With TASK, we obtain for an O vacancy near the interface of SiO2 on the (0001) and (000-1) faces of 4H-SiC (interface 2, 4H-SiC (000-1) (C face)/amorphous SiO2, d = 1.7 Å into the SiO2, site bonded to 2 Si atoms) (remark: one site in one model; involves a charge that breaks a bond of the interface's own; the same calculation in HSE06 missed its lab check) a trap energy ET − EV for the 0/-1 transition, with EV of 4H-SiC of 1.85 eV.